Compound	System	Method	Remark	Isotropic hyperfine constant A_iso of ¹H [MHz]	¹H HFCC (smallest-magnitude principal component) [MHz]	Intermediate-magnitude principal value of the ¹H hyperfine tensor [MHz]	Largest-magnitude principal value of the ¹H hyperfine tensor [MHz]
low-density amorphous InGaZnO₄ (5.53 g/cm³)	H atom (neighbours Zn at 1.73 Å (which has 4 O), Zn at 1.76 Å (3 O); nearest O at 2.38 and 2.59 Å) at interstitial H (charge 0; as H on metal; nearest metals Zn at 1.7 Å, Zn at 1.8 Å, Ga at 2.6 Å, Ga at 3.3 Å and Zn at 3.3 Å)	LAK on r2SCAN geometries	a learned potential made the glass; this form is never the stable one in HSE06	593	592	594	595